Simulation summary

formula, system, functional, remark, result
a-In–Ga–Zn–O with cation ratio In:Ga:Zn = 1:3:6, "Ga atom (bonded to 4 O; 2.89 Å from the defect) at interstitial H (charge -1; as H on metal; nearest metals Zn at 1.6 Å, Zn at 1.9 Å, Zn at 2.7 Å, Ga at 2.9 Å and Zn at 3.3 Å)", HSE06 on r2SCAN geometries, such values missed their lab check; a learned potential made the glass; usually not the lowest form at this charge; includes a lasting rearrangement of the glass, C_Q(⁷¹Ga) 17.3 MHz
amorphous Ga-Zn oxide (Ga:Zn = 2:1), "Ga atom (bonded to 5 O; to 4 O without the defect; 3.00 Å from the defect) at an O vacancy holding two H (charge 0; as two H on metals; the missing O was bonded to 2 Ga and 1 Zn; nearest metals Ga at 1.7 Å, Zn at 1.8 Å, Ga at 2.1 Å, Ga at 3.0 Å and Ga at 3.3 Å)", DFT (r2SCAN), such values missed their lab check; a learned potential made the glass, C_Q(⁷¹Ga) -11.7 MHz; EFG tensor asymmetry 0.46
Ga₂O₃ (amorphous), "Ga atom (with a share of the trapped electrons; neighbours O at 1.89, 1.89 and 1.93 Å; nearest metal Ga at 2.54 Å; 4.1 Å from the defect) at interstitial H (charge -1; as a hydroxyl; nearest metals Ga at 2.4 Å, Ga at 2.5 Å, Ga at 2.7 Å, Ga at 2.7 Å and Ga at 2.8 Å)", LAK on r2SCAN geometries, such values missed their lab check; a learned potential made the glass; metals trap two of the electrons, C_Q(⁷¹Ga) -25.3 MHz; EFG tensor asymmetry 0.45
amorphous In-Ga oxide (In:Ga = 1:5), "Ga atom (bonded to 4 O; 2.57 Å from the defect) at interstitial H (charge -1; as a hydroxyl; nearest metals Ga at 2.6 Å, Ga at 2.6 Å, Ga at 2.8 Å, Ga at 2.8 Å and In at 3.0 Å)", LAK on r2SCAN geometries, "such values missed their lab check; a learned potential made the glass; the structure isn't a minimum in HSE06; metals trap two of the electrons, and in HSE06 such forms are almost never as stable as charge +1; includes a lasting rearrangement of the glass", C_Q(⁷¹Ga) 16.1 MHz
amorphous In-Ga-Zn oxide (In:Ga:Zn = 1:1:2), "Ga atom (bonded to 4 O; 2.84 Å from the defect) at an O vacancy with one H 4.3 Å away (charge -1; as H on metal; the missing O was bonded to 2 In and 2 Zn; the metals nearest to the vacant site are In at 1.7 Å, Zn at 1.9 Å, Zn at 2.0 Å, Zn at 2.6 Å and Zn at 3.3 Å)", HSE06 on r2SCAN geometries, "such values missed their lab check; a learned potential made the glass; it may ionize in a larger cell; metals trap two of the electrons, and in HSE06 such forms are almost never as stable as charge +1; includes a lasting rearrangement of the glass", C_Q(⁷¹Ga) -22.1 MHz
a-In–Ga–Zn–O with cation ratio In:Ga:Zn = 3:1:2, "Ga atom (bonded to 4 O; 3.47 Å from the defect) at an O vacancy (charge 0; the missing O was bonded to 4 In; nearest metals In at 2.0 Å, In at 2.1 Å, In at 2.2 Å, In at 2.6 Å and Ga at 3.5 Å)", LAK on r2SCAN geometries, such values missed their lab check; a learned potential made the glass; includes a lasting rearrangement of the glass, C_Q(⁷¹Ga) 16.4 MHz
amorphous In-Ga-Zn oxide (In:Ga:Zn = 3:2:1), "Ga atom (bonded to 4 O at 1.82 to 1.90 Å), defect-free, quenched sample 3", r2SCAN with semicore states, such values missed their lab check; a learned potential made the glass, C_Q(⁷¹Ga) -21.8 MHz
amorphous Ga-Zn oxide (Ga:Zn = 1:1), "Ga atom (bonded to 4 O at 1.82 to 1.89 Å) (the lower in coupling of 2 such), defect-free, quenched sample 6", LAK on r2SCAN geometries, such values missed their lab check; a learned potential made the glass, C_Q(⁷¹Ga) 14.7 MHz
In-Ga-O in the amorphous phase (In:Ga at. ratio 1:2), "Ga atom (bonded to 5 O at 1.82 to 2.29 Å), non-defective cell, melt-quench realization 3", r2SCAN with semicore states, "such values missed their lab check; a learned potential made the glass; the sign means little, as η is near 1", C_Q(⁷¹Ga) -25.6 MHz
a-In–Ga–Zn–O with cation ratio In:Ga:Zn = 2:3:1, "Ga atom (bonded to 4 O at 1.81 to 1.90 Å), non-defective cell, melt-quench realization 8", r2SCAN with semicore states, such values missed their lab check; a learned potential made the glass, C_Q(⁷¹Ga) -21.8 MHz
Ga-Zn-O in the amorphous phase (Ga:Zn at. ratio 5:1), "Ga atom (bonded to 4 O; 3.73 Å from the defect) at an O vacancy (charge 0; the missing O was bonded to 3 Ga; nearest metals Ga at 1.6 Å, Ga at 1.6 Å, Ga at 2.9 Å, Zn at 3.7 Å and Ga at 3.7 Å)", HSE06 on r2SCAN geometries, such values missed their lab check; a learned potential made the glass, C_Q(⁷¹Ga) 11.0 MHz
In-Ga-O in the amorphous phase (In:Ga at. ratio 2:1), "Ga atom (bonded to 4 O; 2.83 Å from the defect) at interstitial H (charge +1; as a hydroxyl; nearest metals Ga at 2.4 Å, In at 2.6 Å, Ga at 2.8 Å, Ga at 2.9 Å and In at 3.0 Å)", DFT (r2SCAN), such values missed their lab check; a learned potential made the glass, C_Q(⁷¹Ga) -15.7 MHz; EFG tensor asymmetry 0.51
a-In–Ga–Zn–O with cation ratio In:Ga:Zn = 1:2:1, "Ga atom (neighbours O at 1.89, 1.90, 1.93 and 2.25 Å; H at 1.62 Å; nearest metal Zn at 2.91 Å; 1.62 Å from the defect) at an O vacancy holding two H (charge 0; as two H on metals; the missing O was bonded to 2 Ga and 1 Zn; nearest metals Ga at 1.7 Å, Zn at 2.6 Å, Ga at 2.6 Å, Ga at 3.1 Å and Ga at 3.1 Å)", HSE06 on r2SCAN geometries, such values missed their lab check; a learned potential made the glass; includes a lasting rearrangement of the glass, C_Q(⁷¹Ga) 26.5 MHz; EFG tensor asymmetry 0.39
InGaZnO₄ (amorphous), "Ga atom (bonded to 4 O; 3.91 Å from the defect) at an O vacancy holding one H (charge -1; as H on metal; the missing O was bonded to 2 In and 2 Zn; nearest metals Zn at 1.8 Å, Zn at 2.0 Å, In at 2.1 Å, In at 2.6 Å and Zn at 3.8 Å)", DFT (r2SCAN), "such values missed their lab check; a learned potential made the glass; it may ionize in a larger cell; metals trap two of the electrons, and in HSE06 such forms are almost never as stable as charge +1", C_Q(⁷¹Ga) -12.1 MHz; EFG tensor asymmetry 0.55
a-In–Ga–Zn–O with cation ratio In:Ga:Zn = 1:4:1, "Ga atom (bonded to 5 O at 1.87 to 2.06 Å), non-defective cell, melt-quench realization 6", LAK on r2SCAN geometries, such values missed their lab check; a learned potential made the glass, C_Q(⁷¹Ga) -11.7 MHz
In-Ga-O in the amorphous phase (In:Ga at. ratio 3:1), "Ga atom (bonded to 4 O; 3.94 Å from the defect) at an O vacancy (charge 0; the missing O was bonded to 2 In and 2 Ga; nearest metals Ga at 1.7 Å, In at 2.3 Å, Ga at 2.4 Å, In at 2.5 Å and Ga at 3.5 Å)", DFT (r2SCAN), such values missed their lab check; a learned potential made the glass; the structure isn't a minimum in HSE06; it may ionize in a larger cell, C_Q(⁷¹Ga) 22.3 MHz; EFG tensor asymmetry 0.30